Relaxed structures from a DFT study of Ga on Si's site at the C core of the Frank partial of vacancy type in SiC (P63mc)

They can include metastable forms and reference structures, such as a clean host or a free molecule. Learned potentials proposed many of the starting structures, and made any amorphous part.

The defect in the dipole's cell (C360GaSi359, charge +1), relaxed in r2SCAN:
720
Lattice="15.9459 -19.0004 0.0069 16.0182 19.0004 0.1043 0 0 12.3107" pbc="T T T"
C 17.715 -11.63 0.032
C 15.939 -9.074 0.034
C 14.206 -6.497 0.039
C 10.749 -3.76 0.034
C 5.38 4.883 0.034
Si 21.263 -10.87 0.055
C 21.254 -8.986 0.059
Si 19.475 -8.426 0.054
Si 24.801 -8.034 0.067
C 19.486 -6.541 0.07
Si 15.991 -5.933 0.06
Si 21.24 -5.859 0.075
C 16.042 -4.062 0.09
C 21.258 -3.994 0.092
Si 12.581 -3.362 0.075
Si 17.804 -3.436 0.101
C 17.882 -1.564 0.138
C 12.725 -1.538 0.144
Si 16.144 -0.938 0.14
Si 21.361 -0.911 0.145
C 8.946 2.969 0.109
C 14.285 3.404 0.14
C 19.486 3.423 0.146
Si 10.717 3.758 0.127
Si 21.242 3.99 0.142
Si 16.025 4.055 0.137
C 10.684 5.614 0.106
Si 7.113 5.765 0.073
C 16.004 5.929 0.114
C 21.27 5.851 0.105
Si 12.454 6.379 0.108
Si 17.766 6.572 0.11
C 7.125 7.667 0.07
C 12.467 8.256 0.092
C 17.767 8.466 0.09
Si 10.66 8.687 0.084
Si 15.99 9.08 0.089
C 10.665 10.567 0.068
Si 11.033 -0.882 0.177
C 11.057 0.887 0.188
C 16.123 0.928 0.17
Si 14.386 1.544 0.171
Si 19.536 1.553 0.209
C 21.272 0.918 0.295
Ga 9.119 1.051 0.35
Si 7.995 -5.282 1.441
C 8.054 -3.396 1.365
C 25.257 0.463 1.351
C 16.771 -16.746 1.505
C 13.227 -14.038 1.516
Si 15.024 -13.486 1.533
C 9.728 -11.105 1.52
Si 13.285 -10.829 1.542
C 7.948 -8.397 1.498
Si 11.522 -8.167 1.536
C 11.535 -6.289 1.547
C 6.177 -5.68 1.485
C 2.643 -2.889 1.471
Si 4.476 -2.289 1.465
Si 24.23 -1.101 1.541
C 4.446 -0.337 1.523
Si 0.768 0.332 1.466
Si 27.18 0.532 1.491
Si 2.645 2.895 1.52
C 18.609 -14.187 1.551
Si 20.392 -13.488 1.571
C 15.041 -11.57 1.554
C 20.397 -11.568 1.586
Si 18.603 -10.984 1.575
C 18.599 -9.088 1.587
C 13.272 -8.939 1.554
C 23.926 -8.739 1.606
Si 16.832 -8.454 1.579
Si 22.12 -8.296 1.602
C 16.851 -6.567 1.598
C 22.122 -6.43 1.611
Si 18.616 -5.933 1.611
Si 13.353 -5.848 1.58
Si 23.87 -5.705 1.603
C 18.654 -4.061 1.635
C 13.416 -3.998 1.618
C 23.848 -3.886 1.599
Si 15.197 -3.424 1.633
Si 20.403 -3.4 1.638
Si 9.876 -3.094 1.575
Si 25.501 -2.973 1.596
C 29.112 -2.931 1.577
C 30.883 -0.303 1.561
C 6.312 2.373 1.592
C 27.359 2.521 1.575
Si 29.178 3.027 1.595
Si 8.019 3.356 1.642
Si 23.871 3.799 1.579
C 8.014 5.251 1.637
C 23.927 5.645 1.591
Si 25.748 5.998 1.608
Si 9.771 6.109 1.641
Si 15.12 6.535 1.649
Si 20.41 6.508 1.641
C 9.795 7.989 1.627
Si 7.98 8.386 1.611
C 15.121 8.422 1.631
C 20.415 8.392 1.621
Si 23.992 8.713 1.608
Si 13.328 8.943 1.628
Si 18.654 9.079 1.625
C 13.321 10.843 1.61
C 18.645 10.981 1.609
Si 11.513 11.302 1.604
Si 22.204 11.406 1.605
Si 16.861 11.637 1.608
C 11.499 13.217 1.593
C 16.85 13.562 1.593
Si 13.22 14.09 1.587
Si 18.648 14.181 1.59
Si 14.97 16.758 1.571
C 15.287 -1.558 1.676
C 20.495 -1.541 1.678
C 10.023 -1.268 1.739
Si 13.562 -0.927 1.688
Si 18.737 -0.935 1.682
C 13.549 0.917 1.714
C 18.693 0.929 1.737
Si 11.8 1.491 1.72
Si 16.955 1.562 1.709
C 11.658 3.31 1.675
C 16.889 3.438 1.679
C 22.086 3.361 1.685
Si 13.397 3.984 1.673
Si 18.636 4.056 1.68
C 13.363 5.836 1.651
C 18.635 5.933 1.652
C 8.802 -0.329 1.875
Si 22.164 1.516 1.872
Si 6.113 0.47 2.026
C 7.509 -0.769 2.187
Si 7.218 -2.609 2.848
Si 24.474 1.275 2.836
C 14.03 -16.69 3.027
Si 15.858 -16.091 3.047
Si 8.854 -7.871 3.038
C 8.848 -5.975 3.01
Si 5.32 -4.953 3.021
C 5.364 -2.989 2.994
C 1.655 -0.318 3.014
Si 3.454 0.319 3.038
C 15.906 -14.168 3.071
Si 17.701 -13.543 3.09
Si 12.376 -13.301 3.057
C 17.715 -11.627 3.109
C 12.382 -11.389 3.077
Si 15.94 -10.967 3.098
Si 21.258 -10.865 3.136
Si 10.636 -10.58 3.063
C 15.939 -9.074 3.112
C 21.252 -8.983 3.137
C 10.605 -8.691 3.069
Si 14.183 -8.373 3.1
Si 19.473 -8.425 3.132
Si 24.8 -8.034 3.145
C 14.207 -6.497 3.119
C 19.486 -6.54 3.147
C 24.803 -6.164 3.142
Si 15.991 -5.932 3.139
Si 10.68 -5.606 3.087
Si 26.524 -5.265 3.139
C 10.735 -3.747 3.129
Si 22.996 -3.312 3.137
C 26.496 -3.336 3.133
Si 28.157 -2.332 3.11
C 23.159 -1.416 3.111
C 28.053 -0.269 3.054
Si 29.946 0.358 3.097
C 3.552 2.263 3.067
Si 5.347 3.018 3.113
C 24.691 3.093 3.098
Si 26.537 3.323 3.122
C 5.353 4.936 3.119
C 26.596 5.244 3.144
Si 23.069 6.326 3.141
C 23.074 8.2 3.146
C 10.665 10.567 3.146
C 21.306 10.845 3.146
C 15.976 10.983 3.149
Si 14.176 11.553 3.145
Si 19.541 11.587 3.146
C 14.15 13.495 3.129
C 19.535 13.512 3.131
Si 15.929 14.188 3.128
C 15.899 16.118 3.114
Si 17.716 16.753 3.113
Si 21.241 -5.859 3.153
C 16.042 -4.062 3.168
C 21.259 -3.995 3.169
Si 12.57 -3.358 3.16
Si 17.804 -3.436 3.178
C 17.879 -1.563 3.215
C 12.705 -1.528 3.232
Si 16.139 -0.937 3.217
Si 21.362 -0.911 3.222
C 16.116 0.929 3.244
Si 14.377 1.545 3.243
C 8.949 2.85 3.191
C 14.283 3.405 3.214
C 19.487 3.423 3.223
Si 10.721 3.742 3.206
Si 21.243 3.99 3.219
Si 16.025 4.055 3.213
C 10.677 5.6 3.185
Si 7.103 5.78 3.161
C 16.003 5.929 3.191
C 21.27 5.851 3.182
Si 12.452 6.373 3.186
Si 17.765 6.572 3.187
C 7.121 7.676 3.154
C 12.465 8.252 3.17
C 17.766 8.465 3.167
Si 10.659 8.687 3.163
Si 21.319 8.953 3.157
Si 15.99 9.079 3.166
Si 11 -0.905 3.272
C 10.99 0.888 3.281
Si 19.538 1.553 3.285
C 21.273 0.918 3.372
Si 9.179 1.006 3.399
Si 6.064 0.449 4.423
C 25.256 0.463 4.429
Si 7.982 -5.251 4.528
C 8.013 -3.342 4.452
C 2.62 -2.898 4.545
Si 4.439 -2.291 4.539
C 16.758 -16.745 4.589
C 18.601 -14.18 4.634
C 13.227 -14.039 4.594
Si 15.023 -13.486 4.612
C 15.04 -11.569 4.632
C 9.728 -11.105 4.598
Si 13.284 -10.828 4.62
C 13.27 -8.938 4.632
C 7.946 -8.395 4.577
Si 11.521 -8.164 4.614
C 11.534 -6.284 4.626
C 6.172 -5.678 4.562
Si 24.23 -1.101 4.619
C 4.339 -0.341 4.571
C 30.867 -0.305 4.648
Si 0.741 0.331 4.559
Si 27.18 0.531 4.57
Si 2.628 2.901 4.606
Si 20.38 -13.473 4.664
C 20.392 -11.559 4.672
Si 18.599 -10.98 4.656
C 18.598 -9.085 4.665
C 23.927 -8.738 4.685
Si 16.831 -8.453 4.657
Si 22.12 -8.295 4.68
C 16.852 -6.566 4.675
C 22.122 -6.43 4.689
Si 18.617 -5.933 4.688
Si 13.353 -5.845 4.658
Si 23.87 -5.705 4.681
C 18.655 -4.061 4.711
C 13.414 -3.995 4.696
C 23.848 -3.886 4.677
Si 15.197 -3.423 4.711
Si 20.404 -3.4 4.715
Si 9.831 -3.038 4.656
Si 25.501 -2.973 4.674
C 29.108 -2.934 4.655
C 6.27 2.41 4.655
C 27.358 2.52 4.654
Si 29.178 3.027 4.674
Si 8.006 3.326 4.724
Si 23.871 3.799 4.657
Si 13.401 3.984 4.748
C 8.016 5.228 4.703
C 23.927 5.645 4.669
C 13.363 5.836 4.728
C 18.635 5.933 4.73
Si 25.748 5.998 4.685
Si 9.77 6.102 4.718
Si 15.12 6.535 4.727
Si 20.41 6.508 4.719
C 9.794 7.984 4.704
Si 7.981 8.388 4.691
C 15.121 8.422 4.709
C 20.415 8.391 4.7
Si 23.992 8.714 4.687
Si 13.328 8.942 4.705
Si 18.653 9.078 4.703
C 13.32 10.842 4.687
C 18.643 10.979 4.688
Si 11.512 11.301 4.682
Si 22.204 11.408 4.683
Si 16.858 11.634 4.686
C 11.498 13.216 4.672
C 16.843 13.557 4.67
Si 13.218 14.088 4.666
Si 18.638 14.175 4.667
Si 14.964 16.755 4.651
C 15.285 -1.557 4.753
C 20.496 -1.541 4.754
C 9.942 -1.196 4.828
Si 13.559 -0.925 4.767
Si 18.739 -0.935 4.757
C 13.543 0.918 4.783
C 18.693 0.929 4.811
Si 11.798 1.491 4.816
Si 16.956 1.563 4.782
C 11.662 3.307 4.75
C 16.889 3.439 4.754
C 22.086 3.361 4.763
Si 18.636 4.057 4.756
C 8.733 -0.081 5.016
Si 22.164 1.516 4.95
C 7.259 -0.543 5.498
Si 7.172 -2.498 5.921
Si 24.474 1.275 5.914
C 14.028 -16.691 6.109
Si 15.854 -16.091 6.13
Si 12.376 -13.301 6.135
Si 10.635 -10.579 6.14
C 10.603 -8.69 6.145
Si 8.852 -7.864 6.114
C 8.844 -5.963 6.084
Si 5.317 -4.947 6.094
C 5.346 -2.991 6.062
C 1.663 -0.317 6.098
C 28.051 -0.27 6.136
Si 3.473 0.323 6.104
C 3.547 2.261 6.143
C 15.903 -14.168 6.152
Si 17.697 -13.542 6.173
C 17.713 -11.626 6.19
C 12.381 -11.389 6.155
Si 15.938 -10.966 6.177
Si 21.26 -10.867 6.216
C 15.939 -9.073 6.189
C 21.254 -8.984 6.216
Si 14.184 -8.373 6.176
Si 19.474 -8.425 6.21
Si 24.801 -8.033 6.224
C 14.209 -6.497 6.193
C 19.486 -6.54 6.225
C 24.804 -6.164 6.22
Si 15.992 -5.932 6.215
Si 21.241 -5.859 6.231
Si 10.675 -5.59 6.156
Si 26.524 -5.265 6.217
C 16.045 -4.062 6.243
C 21.259 -3.994 6.247
C 10.724 -3.722 6.193
Si 12.565 -3.349 6.232
Si 22.996 -3.312 6.215
C 26.495 -3.336 6.212
Si 28.157 -2.333 6.19
C 23.158 -1.416 6.189
Si 29.942 0.357 6.182
Si 5.349 2.988 6.181
C 24.691 3.093 6.176
Si 26.536 3.323 6.201
C 5.353 4.922 6.2
C 26.596 5.244 6.222
Si 7.106 5.764 6.235
Si 23.069 6.326 6.218
C 7.123 7.666 6.227
C 23.073 8.2 6.223
C 12.466 8.252 6.248
C 17.766 8.465 6.245
Si 10.659 8.685 6.24
Si 21.319 8.954 6.235
Si 15.99 9.079 6.244
C 10.665 10.566 6.223
C 21.305 10.847 6.224
C 15.975 10.983 6.228
Si 14.175 11.553 6.223
Si 19.54 11.588 6.223
C 14.149 13.494 6.208
C 19.533 13.512 6.207
Si 15.928 14.188 6.207
C 15.898 16.117 6.193
Si 17.714 16.754 6.193
Si 17.806 -3.436 6.254
C 17.884 -1.563 6.289
C 12.697 -1.521 6.304
Si 10.985 -0.886 6.343
Si 16.147 -0.936 6.289
Si 21.362 -0.911 6.3
C 16.121 0.929 6.315
Si 14.385 1.547 6.315
C 8.97 2.86 6.268
C 14.286 3.406 6.289
C 19.486 3.423 6.3
Si 10.725 3.744 6.285
Si 21.243 3.99 6.297
Si 16.027 4.056 6.289
C 10.682 5.601 6.261
C 16.005 5.93 6.269
C 21.27 5.851 6.26
Si 12.454 6.375 6.264
Si 17.766 6.572 6.265
C 11.027 0.904 6.386
C 21.273 0.918 6.449
Si 19.537 1.553 6.362
Si 9.212 1.017 6.476
Si 6.289 0.279 7.387
C 8.01 -3.319 7.516
C 25.255 0.463 7.508
C 6.173 -5.673 7.636
Si 7.98 -5.234 7.598
C 2.63 -2.895 7.623
Si 4.456 -2.298 7.602
C 4.462 -0.341 7.574
Si 0.761 0.331 7.639
C 16.764 -16.746 7.67
C 18.603 -14.185 7.713
C 13.226 -14.038 7.673
Si 15.022 -13.485 7.691
Si 20.385 -13.484 7.74
C 15.039 -11.569 7.711
C 9.727 -11.105 7.675
Si 18.601 -10.982 7.735
Si 13.284 -10.828 7.698
C 18.599 -9.087 7.743
C 13.271 -8.938 7.708
Si 16.832 -8.454 7.734
C 7.946 -8.395 7.651
Si 11.521 -8.163 7.687
C 11.536 -6.283 7.692
Si 13.355 -5.845 7.73
Si 9.834 -3.035 7.73
C 29.111 -2.932 7.735
Si 24.23 -1.101 7.697
C 30.878 -0.304 7.73
Si 27.179 0.532 7.65
C 6.323 2.317 7.673
C 27.358 2.52 7.733
Si 2.636 2.897 7.681
Si 23.87 3.799 7.735
C 23.927 5.644 7.746
C 11.499 13.217 7.75
C 16.846 13.559 7.748
Si 13.22 14.09 7.744
Si 18.642 14.177 7.744
Si 14.969 16.757 7.732
C 20.393 -11.566 7.751
C 23.927 -8.739 7.761
Si 22.121 -8.295 7.758
C 16.852 -6.567 7.752
C 22.122 -6.43 7.768
Si 18.617 -5.933 7.766
Si 23.87 -5.705 7.759
C 18.655 -4.061 7.789
C 13.419 -3.997 7.762
C 23.848 -3.885 7.756
Si 15.201 -3.424 7.783
Si 20.404 -3.4 7.793
Si 25.501 -2.973 7.753
C 15.299 -1.559 7.822
C 20.496 -1.541 7.832
Si 13.579 -0.923 7.831
Si 18.739 -0.935 7.834
Si 29.177 3.027 7.754
Si 8.026 3.314 7.787
C 11.674 3.315 7.829
C 16.889 3.438 7.832
C 22.085 3.361 7.841
Si 13.408 3.989 7.827
Si 18.636 4.056 7.834
C 8.021 5.221 7.778
C 13.367 5.839 7.806
C 18.635 5.933 7.807
Si 25.748 5.998 7.763
Si 9.773 6.101 7.794
Si 15.123 6.537 7.805
Si 20.41 6.508 7.796
C 9.795 7.983 7.781
Si 7.981 8.386 7.765
C 15.122 8.423 7.787
C 20.415 8.392 7.777
Si 23.991 8.715 7.763
Si 13.329 8.943 7.783
Si 18.654 9.079 7.781
C 13.321 10.843 7.766
C 18.644 10.98 7.766
Si 11.513 11.302 7.76
Si 22.206 11.412 7.759
Si 16.86 11.635 7.763
C 9.968 -1.201 7.915
C 13.577 0.92 7.86
C 18.693 0.929 7.888
Si 11.844 1.502 7.891
Si 16.957 1.562 7.859
Si 22.162 1.516 8.028
C 8.766 -0.116 8.134
C 7.311 -0.581 8.638
Si 7.196 -2.523 9.013
Si 24.473 1.276 8.992
C 5.361 -2.993 9.14
C 14.032 -16.69 9.187
Si 15.86 -16.091 9.208
C 15.905 -14.168 9.23
Si 12.375 -13.3 9.213
C 12.381 -11.388 9.232
Si 10.635 -10.579 9.217
C 10.605 -8.689 9.22
Si 8.853 -7.867 9.187
C 8.849 -5.969 9.152
Si 10.682 -5.604 9.225
Si 5.323 -4.947 9.172
C 1.726 -0.316 9.166
C 28.055 -0.269 9.214
Si 3.57 0.323 9.155
C 3.578 2.251 9.21
Si 5.385 2.935 9.225
Si 17.701 -13.545 9.25
C 17.714 -11.629 9.268
Si 15.939 -10.967 9.255
Si 21.261 -10.868 9.291
C 15.94 -9.074 9.267
C 21.254 -8.984 9.294
Si 14.184 -8.373 9.253
Si 19.475 -8.426 9.288
Si 24.801 -8.034 9.301
C 14.208 -6.497 9.269
C 19.486 -6.54 9.303
C 24.804 -6.164 9.298
Si 15.992 -5.932 9.292
Si 21.24 -5.859 9.308
Si 26.525 -5.264 9.295
C 16.044 -4.062 9.32
C 21.258 -3.994 9.325
C 10.745 -3.745 9.253
Si 12.583 -3.358 9.302
Si 17.806 -3.437 9.332
Si 22.995 -3.312 9.293
C 26.497 -3.335 9.289
Si 28.159 -2.331 9.268
C 23.157 -1.416 9.267
Si 29.951 0.358 9.26
C 8.985 2.86 9.348
C 24.69 3.093 9.254
Si 26.536 3.323 9.279
C 5.373 4.889 9.262
C 26.595 5.244 9.3
C 10.685 5.605 9.338
Si 7.108 5.769 9.302
C 16.006 5.93 9.347
C 21.27 5.851 9.338
Si 23.069 6.326 9.295
Si 12.457 6.377 9.342
Si 17.767 6.573 9.343
C 7.122 7.669 9.299
C 23.073 8.2 9.3
C 12.467 8.254 9.325
C 17.767 8.466 9.324
Si 10.66 8.687 9.317
Si 21.32 8.955 9.312
Si 15.991 9.08 9.323
C 10.665 10.567 9.3
C 21.307 10.848 9.301
C 15.977 10.985 9.306
Si 14.177 11.555 9.301
Si 19.542 11.589 9.301
C 14.153 13.497 9.286
C 19.538 13.513 9.285
Si 15.934 14.192 9.285
C 15.911 16.123 9.272
Si 17.735 16.757 9.271
C 17.884 -1.564 9.368
C 12.747 -1.534 9.368
Si 11.062 -0.892 9.388
Si 16.147 -0.937 9.368
Si 21.361 -0.911 9.378
C 11.086 0.899 9.445
C 16.129 0.928 9.397
Si 14.395 1.546 9.398
Si 19.535 1.552 9.44
C 14.287 3.406 9.371
C 19.485 3.423 9.378
Si 10.739 3.75 9.364
Si 21.242 3.99 9.375
Si 16.028 4.056 9.369
C 21.271 0.918 9.527
Si 9.296 1.032 9.529
Si 6.357 0.325 10.52
C 8.049 -3.363 10.589
C 25.256 0.463 10.585
C 16.779 -16.747 10.743
C 13.226 -14.038 10.75
C 7.947 -8.397 10.727
C 6.179 -5.674 10.715
Si 7.994 -5.26 10.673
C 2.651 -2.887 10.704
Si 4.487 -2.295 10.684
C 4.539 -0.338 10.68
Si 0.794 0.331 10.709
Si 27.179 0.532 10.726
C 18.613 -14.192 10.787
Si 15.023 -13.485 10.768
Si 20.4 -13.505 10.81
C 15.04 -11.57 10.788
C 20.4 -11.578 10.823
C 9.728 -11.105 10.752
Si 18.605 -10.988 10.81
Si 13.285 -10.828 10.775
C 18.601 -9.09 10.821
C 13.272 -8.939 10.786
C 23.926 -8.74 10.839
Si 16.833 -8.455 10.812
Si 22.121 -8.295 10.835
Si 11.522 -8.166 10.764
C 16.851 -6.567 10.83
C 22.122 -6.429 10.845
C 11.537 -6.288 10.77
Si 18.616 -5.933 10.844
Si 13.355 -5.848 10.809
Si 23.87 -5.705 10.837
C 13.42 -3.999 10.843
C 23.848 -3.885 10.833
Si 9.879 -3.09 10.793
Si 25.501 -2.972 10.83
C 29.115 -2.93 10.811
Si 24.229 -1.101 10.774
C 30.896 -0.302 10.802
C 6.348 2.316 10.764
C 27.358 2.521 10.81
Si 2.656 2.889 10.754
Si 29.178 3.028 10.83
Si 23.87 3.799 10.813
C 8.018 5.245 10.842
C 23.927 5.645 10.824
Si 25.748 5.998 10.84
Si 7.981 8.385 10.841
Si 23.992 8.714 10.839
C 13.321 10.844 10.843
C 18.646 10.982 10.844
Si 11.513 11.303 10.838
Si 22.207 11.41 10.837
Si 16.862 11.638 10.841
C 11.5 13.217 10.827
C 16.852 13.564 10.826
Si 13.222 14.091 10.821
Si 18.651 14.182 10.822
Si 14.976 16.759 10.808
C 18.654 -4.061 10.867
Si 15.202 -3.424 10.863
Si 20.403 -3.4 10.871
C 15.3 -1.56 10.906
C 20.495 -1.541 10.91
C 10.076 -1.264 10.935
Si 13.579 -0.926 10.919
Si 18.737 -0.936 10.914
C 13.58 0.918 10.942
Si 16.956 1.561 10.942
Si 8.035 3.346 10.862
C 11.671 3.316 10.912
C 16.888 3.438 10.912
C 22.085 3.361 10.919
Si 13.405 3.988 10.907
Si 18.635 4.056 10.913
C 13.367 5.84 10.885
C 18.635 5.933 10.886
Si 9.774 6.108 10.87
Si 15.122 6.537 10.883
Si 20.41 6.508 10.874
C 9.796 7.988 10.857
C 15.122 8.424 10.865
C 20.415 8.392 10.854
Si 13.329 8.944 10.861
Si 18.655 9.08 10.859
C 8.889 -0.334 10.959
C 18.693 0.929 10.969
Si 11.842 1.5 10.979
Si 22.162 1.516 11.106
C 7.639 -0.682 11.475
Si 7.269 -2.572 12.097
Si 24.473 1.276 12.069
C 8.854 -5.986 12.232
C 5.398 -2.966 12.225
C 1.737 -0.314 12.245
C 14.034 -16.689 12.261
Si 15.863 -16.091 12.279
C 15.907 -14.168 12.304
Si 17.704 -13.546 12.323
Si 12.376 -13.301 12.29
C 12.382 -11.389 12.31
Si 15.94 -10.968 12.331
Si 10.637 -10.581 12.295
C 10.607 -8.693 12.299
Si 14.183 -8.374 12.332
Si 8.856 -7.877 12.265
Si 10.685 -5.616 12.31
Si 5.335 -4.942 12.253
Si 28.159 -2.331 12.343
C 23.157 -1.416 12.344
C 28.056 -0.268 12.287
Si 3.591 0.326 12.254
Si 29.953 0.359 12.33
C 3.587 2.25 12.293
Si 5.394 2.925 12.323
C 24.69 3.093 12.331
C 15.914 16.125 12.348
Si 17.74 16.76 12.347
C 24.804 -6.164 12.375
Si 26.525 -5.264 12.372
Si 22.995 -3.312 12.37
C 26.497 -3.335 12.366
Si 26.536 3.323 12.356
C 26.595 5.244 12.377
Si 23.069 6.326 12.374
C 23.074 8.2 12.378
Si 21.32 8.953 12.389
C 21.307 10.846 12.378
C 15.977 10.985 12.383
Si 14.177 11.555 12.379
Si 19.545 11.592 12.379
C 14.154 13.498 12.363
C 19.546 13.521 12.364
Si 15.936 14.193 12.362
